First-principles data

The (11-23) facet of Zr2VRe3 in R-3m was studied in r2SCAN, where its work function equals 4.07 eV.